Computed values

Task: estimate the transition-state theory on optB88-vdW//r²SCAN+rVV10 result for tricarbonyl(1,3-cyclohexadiene)ruthenium adsorbed on a full inhibitor layer of trimethoxy(propyl)silane (bound by Si(nPr)(OMe)3 + H* → SiC5H13O2* + CH4O; 2.8 per nm²) on a-SiO<sub>2</sub> slab with 4.1 surface OH per nm² (1.45 nm² surface unit cell, gas-phase pressure of 10 Pa) (remark: not checked against measurements; one patch of a glass that a learned potential made; the slab has a lower form; with estimated vibrations).
Answer: log10 of the equilibrium fractional coverage of the molecular (non-dissociated) precursor state at 250 °C, ignoring its reactions -7.5